With DFT-PBEsol, we obtain for a neutral native F interstitial in Rb2NiF5 (space group P4/mmm, No. 123) (32 atoms per supercell) (remark: doubtful: the k-mesh, or the interpolation on it, may be too coarse) a spin polarisation near the Fermi level of 11.67 %, a net magnetic moment of the simulation cell (spin only) of 0.162 μB and a maximum site-projected spin moment of 0.113 μB.
Calculations on μ-phase Ta7Ni6(10-11) surface (thickness t = 12.5 Å) with MACE-MPA-0 (machine-learned potential) yield a γ_surf of 2.69 J m-2.